{"formula": "melt-quenched amorphous InGaZnO₄ (quench rate 270 K/ps)", "case": "O atom (neighbours Ga at 1.98 Å (which has 5 O), In at 2.07 Å (4 O), In at 2.08 Å (5 O); 3.18 Å from the defect) at an O vacancy (charge +2; the missing O was bonded to 2 In, 1 Ga and 1 Zn; nearest metals In at 2.3 Å, Zn at 2.5 Å, In at 3.0 Å, Ga at 3.3 Å and Ga at 3.4 Å)", "xc": "LAK ΔSCF on r²SCAN geometries", "remark": "not checked against measurements; a learned potential made the glass; includes a lasting rearrangement of the glass; without the cell's charged background, about 0.2 eV higher per unit of positive charge", "core-level O 1s binding-energy shift (relative to its element's mean in the defect-free film) [eV]": -0.02}